| crystal | symmetry | system | method | remark | result |
|---|---|---|---|---|---|
| Fe10GaAl5 | I422 | - | r²SCAN + SOC | - | MAE per unit volume 0.22 MJ/m³; E_MAE 0.028 meV per magnetic atom; μ₀H_a 0.40 T; κ (magnetic hardness) 0.38; BH_max limit 315 kJ/m³ |
| Ba2Ca(BO3)2 | C2/m | missing Ba atom | HSE06 | further charges may be stable | E(0/−) - E_VBM 0.53 eV; E_CBM - E(0/−) 5.36 eV |
| Y11Mg9Co4 | Cmmm | - | r2SCAN | - | EFG Vzz (Co) 1.84 ×10²¹ V/m²; quadrupole asymmetry parameter for cobalt 0.45; Co quadrupolar coupling constant CQ (absolute value) 18.7 MHz; highest ν_NQR(Co) 3.93 MHz |
| Ba3AlF9 | Pnma | Ti on Al's site | r²SCAN with HSE06 band edges | - | ZPL energy for hole capture by the 0 charge state 4.94 eV; classical activation barrier to radiationless hole capture at a centre of charge 0 1.40 eV; photoluminescence peak energy for radiative recombination of a valence-band hole with the defect in charge state 0 3.16 eV |
| Ni6Pt2Ge | C2/m | - | r²SCAN + SOC | - | MAE per unit volume 2.36 MJ/m³; E_MAE 0.26 meV per magnetic atom; μ₀H_a 14 T |
| MnZn2 | I4_1/amd | - | r²SCAN + SOC | - | Mn orbital moment for magnetization along the c axis 0.010 μ_B; mL(Mn) with spins along the a direction 0.010 μ_B |
| MnZrO4 | P2/c | - | r²SCAN + SOC | - | m_orb(Mn) for M ∥ b -0.018 μ_B; m_orb(Mn) for M ∥ [−0.10 0 1] -0.015 μ_B |
| TaNiTe5 | Cmcm | - | HSE06 + SOC | - | Seebeck coefficient at zero doping and 300 K with 1/τ(E) ∝ DOS(E) -2 μV K⁻¹; Seebeck coefficient at zero doping and 600 K with 1/τ(E) ∝ DOS(E) 2 μV K⁻¹; Seebeck coefficient at zero doping and 900 K with 1/τ(E) ∝ DOS(E) -1 μV K⁻¹ |
| YIrSi3 | I4mm | - | r2SCAN | - | EFG Vzz (Ir) -9.53 ×10²¹ V/m²; quadrupole asymmetry parameter for iridium 0.00; Ir quadrupolar coupling constant CQ (absolute value) 188 MHz; highest ν_NQR(Ir) 94.0 MHz |
| A-site-ordered perovskite NdCu3Fe4O12 | - | T/K = 300 | r²SCAN+U | - | median phonon MFP for thermal transport 99 nm; thermal-conductivity-weighted median phonon group velocity 3.8 km/s; median relaxation time of heat-carrying phonons 26 ps |
| BaSrMgWO6 | F-43m | T/K = 300 | r2SCAN | - | 50% thermal conductivity accumulation frequency at 100 nm grain size 135 cm-1; 90% thermal conductivity accumulation frequency at 100 nm grain size 379 cm-1 |
| BaSrGe | Pnma | holes | HSE06 + SOC | - | maximum S²σ/τ at 900 K for abs(S) ≥ 100 μV/K 17 ×10¹⁰ W/(m K² s) |
| BaPdPtIn2 | P4/nmm | - | r2SCAN | - | EFG Vzz (Pt) -7.35 ×10²¹ V/m²; quadrupole asymmetry parameter for platinum 0.00 |
| Co2NiInN | P4/mmm | - | r2SCAN | - | K/G 3.67 |
| RbSrPO4 | Pnma | holes | HSE06 + SOC | - | largest ratio of power factor to scattering time at 900 K 18 ×10¹⁰ W/(m K² s) |
| Hf7ZrO16 | P-1 | substitutional Nb on the Hf site, Wyckoff 2i, at 0.33 0.09 0.97 in direct coordinates | r²SCAN with HSE06 band edges | - | E(+/0) - E_VBM 3.88 eV; E_CBM - E(+/0) 1.71 eV; E_CBM - E(0/−) 1.18 eV |
| NiAuO2 | P63/mmc | - | r2SCAN | - | Weiss temperature θW 193 K |
| CaAu2Br8 | I422 | - | r²SCAN+rVV10 | - | Au quadrupolar coupling constant CQ (absolute value) 11.9 MHz; highest ν_NQR(Au) 6.14 MHz |
| Cr(SO4)2 | R3 | - | HSE06 | - | calculated band gap 0.19 eV |
| CuThI | P-3m1 | - | r²SCAN+rVV10 | - | net spin moment 0.00 μ_B/atom |
| ScAu2Zn2Ga | P-3m1 | 197Au Mössbauer resonance | r2SCAN | - | QS(Au) 1.86 mm/s; EFG Vzz (Au) 17.5 ×10²¹ V/m²; quadrupole asymmetry parameter for gold 0.00 |
| Co2PdNb4Se12 | C2/m | holes | r²SCAN + SOC | The undoped crystal's own electrons and holes change the coefficient by 10 μV/K or more up to 10²⁰ per cm³ at 300 K, up to 10²¹ at 600 K and up to 10²¹ at 900 K, and the second set's often at heavier doping and lower temperature too. Those values, of which some even have their sign reversed, hang on the overlap, and on giving electrons and holes the same relaxation time. r2SCAN can close a real gap | thermopower S with 1e+18 carriers/cm³ at 900 K -9 μV K⁻¹; thermopower S with 1e+19 carriers/cm³ at 900 K -9 μV K⁻¹ |
| NiOsF6 | R-3 | 189Os Mössbauer spectrum | r2SCAN | - | nuclear quadrupole coupling constant of osmium 30.65 mm/s; EFG Vzz (Os) 43.0 ×10²¹ V/m²; quadrupole asymmetry parameter for osmium 0.10 |
| Co2ZnGe | P4/mmm | - | r2SCAN | - | Weiss temperature θW -3.2 K |
| monolayer MoSi2N4 on Rh(110) | - | - | r²SCAN+rVV10 | - | sheet-induced vacuum level shift -0.933 eV |
| o-HfO2 | Pca2_1 | substitutional N on the O site, at (0.13, 0.43, 0.36) on Wyckoff site 4a, growth optimized to form this defect | r²SCAN with HSE06 band edges | further charges may be stable | E_f(q = +3, EF = E_VBM) -2.29 eV; E_f(q = +2, EF = E_VBM) -0.93 eV; E_f(q = +1, EF = E_VBM) 0.72 eV; E_f(q = 0, EF = E_VBM) 2.25 eV; E_f(q = -1, EF = E_VBM) 4.55 eV |
| GdPt2Si | Pnma | - | r2SCAN | - | quadrupole asymmetry parameter for silicon 0.41 |
| B-Nb2O5 | C2/c | Ta on Nb's site, in the growth that favours it most | r²SCAN with HSE06 band edges | further charges may be stable | formation energy for EF in the middle of the band gap 0.01 eV |
| Sr3Co4Sn4 | I-43m | - | r²SCAN + SOC | - | MAE per unit volume -0.20 MJ/m³; E_MAE -0.080 meV per magnetic atom |
| Sr2YPd4Sn3 | P-4m2 | - | r2SCAN | - | K/G 4.68 |
| 6H-Ba3InRu2O9 | - | neutral missing Ru atom, Ru-rich limit | r2SCAN | - | formation energy of the unrelaxed defect 8.85 eV |
| CrTaS4 | P2/m | - | r²SCAN + SOC | - | m_orb(Cr) for M ∥ [1 0 0.48] -0.013 μ_B; m_orb(Cr) for M ∥ b -0.014 μ_B |